r2SCAN + SOC predicts that Rb₂Se₃ [Cmc2₁, No. 36] has an energy separation of the spin-split valence bands of 14 meV and a conduction-band spin splitting Δ_c of 0.00 meV.
r2SCAN + SOC gives AsSe₂ [C2/m, No. 12] an energy separation of the spin-split valence bands of 0.00 meV, a VB spin-splitting coefficient α of 0.00 eV Å, a conduction-band spin splitting Δ_c of 0.00 meV and a conduction-band spin-splitting coefficient α of 0.00 eV Å.
r2SCAN + SOC predicts that Y₃AuO₆ [P1̄, No. 2] has an energy separation of the spin-split valence bands of 0.00 meV, a VB spin-splitting coefficient α of 0.00 eV Å, a conduction-band spin splitting Δ_c of 0.00 meV and a conduction-band spin-splitting coefficient α of 0.00 eV Å.
r2SCAN + SOC predicts that Li₂ZrSe₂S [Immm, No. 71] has an energy separation of the spin-split valence bands of 0.00 meV, a VB spin-splitting coefficient α of 0.00 eV Å, a conduction-band spin splitting Δ_c of 0.00 meV and a conduction-band spin-splitting coefficient α of 0.00 eV Å.
r2SCAN + SOC gives delafossite CuScO₂ [R3̄m, No. 166] an energy separation of the spin-split valence bands of 0.00 meV, a VB spin-splitting coefficient α of 0.00 eV Å, a conduction-band spin splitting Δ_c of 0.00 meV and a conduction-band spin-splitting coefficient α of 0.00 eV Å.
r2SCAN + SOC predicts that BeCdSn₂P₄ [I4̄, No. 82] has an energy separation of the spin-split valence bands of 0.00 meV, a conduction-band spin splitting Δ_c of 0.00 meV and a conduction-band spin-splitting coefficient α of 0.06 eV Å.
r2SCAN + SOC predicts that Os₂Si₃ [Pbcn, No. 60] has an energy separation of the spin-split valence bands of 0.00 meV, a VB spin-splitting coefficient α of 0.00 eV Å, a conduction-band spin splitting Δ_c of 0.00 meV and a conduction-band spin-splitting coefficient α of 0.00 eV Å.
r2SCAN + SOC gives Tl₂Y₂Te₃Se [P3m1, No. 156] an energy separation of the spin-split valence bands of 0.00 meV, a VB spin-splitting coefficient α of 0.07 eV Å and a conduction-band spin splitting Δ_c of 84 meV.